2D heterostructure TeO$_{2}$/BiOBr
functional: HSE06 with r²SCAN's spin-orbit shift
calculated E$_{g}$(BiOBr): 3.08 eV
calculated E$_{g}$(TeO$_{2}$): 3.67 eV

HoRh(110)/hexagonal CdS(11$\bar{2}$0) stack
functional: r²SCAN+rVV10 with HSE06 band edges
remark: this method failed a lab check: a barrier's change between two metals on one substrate; 4f levels left out
φ$_{Bn}$: -0.174 eV
φ$_{Bp}$: 2.37 eV

PdCoO$_{2}$(01$\bar{1}$2)/Fe$_{2}$B(101) interface
functional: r²SCAN+rVV10
work per unit area to separate the interface into two free surfaces: 2.63 J m-2
shortest interfacial contact distance: 1.47 Å
contact potential difference Φ(PdCoO$_{2}$) − Φ(Fe$_{2}$B): 0.824 eV

Cmc21 K2Se3(100) on F-43m CdSe(110)
functional: r²SCAN+rVV10 with HSE06 band edges
valence-band edge of K$_{2}$Se$_{3}$ above that of CdSe: -0.109 eV
conduction-band edge of K$_{2}$Se$_{3}$ above that of CdSe: -0.0156 eV

Sc$_{3}$GeN$_{2}$ (P6$_{3}$/mmc)
functional: r²SCAN
mean atomic volume: 14.0 A^3/atom

P-421c Pd4Se(001) on Fm-3m Cu(110), fit 3
functional: r²SCAN+rVV10
work per unit area to separate the interface into two free surfaces: 3.68 J m-2
shortest interfacial contact distance: 2.41 Å
contact potential difference Φ(Pd$_{4}$Se) − Φ(Cu): 0.243 eV

Pbca PdS2(001) on Cmcm KCuO2(010)
functional: r²SCAN+rVV10 with HSE06 band edges
valence-band edge of PdS$_{2}$ above that of KCuO$_{2}$: 0.777 eV
conduction-band edge of PdS$_{2}$ above that of KCuO$_{2}$: -1.26 eV

Au(100)/Cu$_{3}$VSe$_{4}$(100) interface
functional: r²SCAN+rVV10
shortest interfacial contact distance: 2.58 Å

Cs$_{2}$PtC$_{2}$(10$\bar{1}$0)/GaAs(110) interface
functional: r²SCAN+rVV10
work per unit area to separate the interface into two free surfaces: 0.280 J m-2
shortest interfacial contact distance: 3.69 Å
interface dipole barrier: -2.02 eV

Pbcn W2C(010) on P-1 Ca2V2O7(101), fit 2
functional: r²SCAN+rVV10
shortest interfacial contact distance: 1.87 Å

CaGe$_{2}$O$_{5}$(100) on top of YOF(01$\bar{1}$2), coincidence cell 2
functional: r²SCAN+rVV10 with HSE06 band edges
valence-band edge of CaGe$_{2}$O$_{5}$ above that of YOF: -0.722 eV
conduction-band edge of CaGe$_{2}$O$_{5}$ above that of YOF: -2.71 eV

Al(100)/TaVO$_{5}$(100) interface
functional: r²SCAN+rVV10
shortest interfacial contact distance: 1.83 Å
interface dipole barrier: -1.63 eV

BaI$_{2}$(100)/MoO$_{3}$(100) interface
functional: r²SCAN+rVV10
work per unit area to separate the interface into two free surfaces: 0.173 J m-2
shortest interfacial contact distance: 3.06 Å
interface dipole barrier: 0.104 eV

CaO(100)/Cu$_{3}$VS$_{4}$(100) interface
functional: r²SCAN+rVV10
shortest interfacial contact distance: 1.84 Å

HfN(100)/CdUO$_{4}$(010) interface
functional: r²SCAN+rVV10
shortest interfacial contact distance: 1.98 Å
interface dipole barrier: -2.31 eV

V$_{3}$Sn(100)/TiSi(210) interface
functional: r²SCAN+rVV10
work per unit area to separate the interface into two free surfaces: 3.58 J m-2
shortest interfacial contact distance: 2.32 Å
contact potential difference Φ(V$_{3}$Sn) − Φ(TiSi): -0.858 eV

film of Be on CdS(10$\bar{1}$0)
functional: r²SCAN with HSE06 band edges
remark: this method failed a lab check: a barrier's change between two contacts on one III–V crystal; this method failed a lab check: a barrier's change between two nitrides or other such compounds on Si or Ge
φ$_{Bn}$: -0.218 eV
φ$_{Bp}$: 2.38 eV

rock-salt NbN(100)/Li$_{2}$O(111) interface
functional: r²SCAN+rVV10
shortest interfacial contact distance: 2.02 Å
interface dipole barrier: 1.57 eV

Na$_{2}$Cd$_{3}$F$_{8}$ (sodium cadmium fluoride) (R$\bar{3}$m)
functional: DD-RSH-CAM with spin-orbit coupling
calculated VBM–CBM gap: 10.03 eV

Ba$_{2}$CaWO$_{6}$(110) on top of Si(100)
functional: r²SCAN+rVV10 with HSE06 band edges
valence-band edge of Ba$_{2}$CaWO$_{6}$ above that of Si: -3.29 eV
conduction-band edge of Ba$_{2}$CaWO$_{6}$ above that of Si: -0.162 eV

TaN-terminated TaN(0001) (ε-TaN type)–Ag(001) interface
functional: r²SCAN+rVV10
reversible work per unit area to separate the interface into two free surfaces: 1.57 J m-2
work of adhesion (limited to the metal's work of cohesion): 1.57 J m-2
equilibrium wetting angle θ$_{eq}$: 77.6 degrees
metal–substrate distance: 2.34 Å

Au(100)/LiF(100) interface, coincidence cell 2
functional: r²SCAN+rVV10
shortest interfacial contact distance: 2.91 Å
interface dipole barrier: 0.749 eV

Pnma Sb2S3(101) on Fm-3m BaF2(111), fit 3
functional: r²SCAN+rVV10
work per unit area to separate the interface into two free surfaces: 0.232 J m-2
shortest interfacial contact distance: 2.15 Å
interface dipole barrier: 0.653 eV

1T-TaS$_{2}$–monolayer MoS$_{2}$ interface
functional: r²SCAN+rVV10
unrelaxed work of separation W$_{sep}$: 0.309 J m-2
interlayer spacing at the contact: 3.26 Å
WF of the contact: 5.20 eV

KAs(001) on top of tetragonal BaTiO$_{3}$(100)
functional: r²SCAN+rVV10 with HSE06 band edges
valence-band edge of KAs above that of BaTiO$_{3}$: 3.12 eV
conduction-band edge of KAs above that of BaTiO$_{3}$: 1.18 eV

Ti$_{2}$AlN(0001)/Ca$_{2}$AsI(0001) interface
functional: r²SCAN+rVV10
remark: this method failed a lab check: work of separation
work per unit area to separate the interface into two free surfaces: 0.925 J m-2

I41/amd Sn(110) on Pm-3m HfIr3(100), fit 3
functional: r²SCAN+rVV10
work per unit area to separate the interface into two free surfaces: 3.75 J m-2
shortest interfacial contact distance: 2.64 Å
contact potential difference Φ(Sn) − Φ(HfIr$_{3}$): -0.641 eV

P4/nmm PrSF(001) on F-43m GaN(100)
functional: r²SCAN+rVV10 with HSE06 band edges
remark: 4f levels left out
valence-band edge of PrSF above that of GaN: 0.00776 eV
conduction-band edge of PrSF above that of GaN: -0.919 eV

2D heterostructure WSi$_{2}$N$_{4}$/SnSe$_{2}$
functional: r²SCAN+rVV10 with HSE06 band edges
remark: unreliable, as it has next to no gap
conduction-band edge of WSi$_{2}$N$_{4}$ above that of SnSe$_{2}$: 2.07 eV

MoPt on an a-SiO$_{2}$ substrate
functional: r²SCAN with HSE06 band edges
remark: a learned potential made the glass; doubtful
φ$_{Bp}$: 4.66 eV

C2221 Y3TaO7(110) on P63/mmc MoTe2(0001)
functional: r²SCAN+rVV10 with HSE06 band edges
valence-band edge of Y$_{3}$TaO$_{7}$ above that of MoTe$_{2}$: -2.06 eV
conduction-band edge of Y$_{3}$TaO$_{7}$ above that of MoTe$_{2}$: 1.79 eV

2D heterostructure MoSSe/MoSeTe
functional: HSE06 with r²SCAN's spin-orbit shift
calculated E$_{g}$(MoSeTe): 1.59 eV
calculated E$_{g}$(MoSSe): 1.94 eV